{"formula": "Al₃Mg₂La", "sg": "P6/mmm", "case": "lattice parameters set to LaPd₂Al₃ values", "xc": "PBE", "density of states within about 0.2 eV of the Fermi level [states/eV per atom]": 0.417}
{"formula": "AuGaTe2", "sg": "P3m1", "case": "+2% biaxial strain in the (0001) plane, other dimensions held", "xc": "optB88-vdW", "density of states within about 0.2 eV of the Fermi level [states/eV per atom]": 0.327, "energy relative to the unstrained cell [meV/atom]": 8.500, "mean in-plane stress, positive in tension [GPa]": 1.938}
{"formula": "BiGaSc₂O₆", "sg": "Cm", "xc": "LDA", "remark": "doubtful", "hole mass (harmonic mean over directions) [m_e]": 1.586}
{"formula": "Al₂NP", "sg": "P3m1", "case": "-0.75% equibiaxial strain in (0001)", "xc": "r²SCAN", "volume [Å³ per atom]": 15}
{"formula": "Al₃Ag", "sg": "C2/m", "case": "+0.8% equibiaxial strain in (001)", "xc": "PBEsol", "energy relative to the unstrained cell [meV/atom]": 0.787, "mean in-plane stress, positive in tension [GPa]": 1.069}
{"formula": "ScTlS2", "sg": "P63/mmc", "xc": "SevenNet-0 (machine-learned potential)", "volume [Å³ per atom]": 23}
{"formula": "SnHgSeTe", "sg": "P4/mmm", "xc": "PET-MAD-S 1.6 (machine-learned potential)", "bulk modulus [GPa]": 51}
{"formula": "raspite (PbWO4)", "sg": "P21/c", "case": "+0.5% uniaxial strain along [100]", "xc": "PBE", "hole mass (harmonic mean over directions) [m_e]": 0.769, "energy relative to the unstrained cell [meV/atom]": 0.014, "uniaxial stress, positive in tension [GPa]": 0.233}
{"formula": "AlGaIn₂S₆", "sg": "P6̄m2", "xc": "PW91", "mean electron mass [electron masses]": 0.10}
{"formula": "SnSi₅C₂Ge₄", "sg": "Cm", "xc": "PBEsol", "density of states within about 0.4 eV of the Fermi level [states/eV per atom]": 0.066}
{"formula": "In₂NaLiSe₄", "sg": "I4̄", "xc": "MACE-MPA-0+D3(BJ) (machine-learned potential)", "bulk modulus [GPa]": 35}
{"formula": "tetragonal YC2", "sg": "I4/mmm", "case": "+2% biaxial strain in the (100) plane", "xc": "PBE", "lattice constant c [Å]": 6.315, "density [g/cm³]": 4.354, "mean distance to the nearest neighbour [Å]": 1.706, "shortest distance from C to its first shell of neighbours [Å]": 1.306, "longest distance from C to its first shell of neighbours [Å]": 1.306, "strain normal to the (100) plane [%]": -1.123, "lab value": "unstrained YC2 (CaC2 type, I4/mmm): a = 3.661, c = 6.173 Å; unstrained YC2 (tetragonal, I4/mmm): density 4.53 g/cm³"}
{"formula": "zinc-blende copper(I) chloride", "case": "uniaxially strained by +1% along [001]", "xc": "GW (G0W0 from PBE)", "theoretical smallest direct gap [eV]": 1.682, "lab value": "unstrained CuCl (zincblende, F-43m): band gap 3.4 eV"}
{"formula": "ScBN₂", "sg": "Pmmn", "xc": "rev-vdW-DF2", "density [g/cm³]": 3.627, "mean distance to the nearest neighbour [Å]": 1.661, "lattice constant a [Å]": 2.833, "lattice constant b [Å]": 4.713, "lattice constant c [Å]": 5.745, "mean distance from the Sc site to its 3 nearest neighbours [Å]": 2.061}
{"formula": "Fe6GeSi", "sg": "P4/mmm", "xc": "PW91", "theoretical band gap [eV]": 0.0}
{"formula": "alpha-silicon nitride", "case": "[11̄00]–[0001] shear strain: +1.5%", "xc": "PBE", "remark": "doubtful", "hole mass (harmonic mean over directions) [m_e]": 1.422}